DFT results

| compound | space group | functional | refractive index at long wavelengths | electronic permittivity | refractive index at 589 nm | birefringence at long wavelengths | birefringence at 589 nm | Abbe number |
|---|---|---|---|---|---|---|---|---|
| Ag3CoF6 | No. 71 | r²SCAN+U shifted to the HSE06 gap | 1.85 | 3.43 | 1.94 | 0.031 | 0.046 | 12 |